NF2 adsorbed on the α-cristobalite SiO2 (101) surface (4.9 single silanols nm⁻²), molecularly adsorbed at 0.61 per nm²; rev-vdW-DF2//r2SCAN+rVV10 (remark: the same calculation in r2SCAN+rVV10 missed its lab check; at best metastable, as a reacted form is lower in r2SCAN+rVV10); adsorption energy (negative if bound): -0.13 eV